Calculated properties

At the PBEsol level, Mn at the (20-21)[1-210] symmetric tilt grain boundary of hcp Ru (one solute per 0.72 nm² of boundary area) (remark: the same calculation in r2SCAN missed its lab check) shows a lowest segregation energy, referenced to a substitutional site in bulk Ru (negative values favour segregation) of -0.04 eV.

At the PBEsol level, Mg at the coincidence boundary between Ru (0001) and trigonal α-quartz SiO2 (0001) terminated by O (1 solute per 0.82 nm², 13:4 surface unit cell match, twist angle 13.9°, SiO2 strain -0.9% and -0.9%) (remark: not checked against measurements; an idealized interface, with no sites tried inside the SiO2; a lower, rearranged form isn't counted) shows a lowest segregation energy, referenced to a substitutional site in bulk Ru (negative values favour segregation) of -3.35 eV.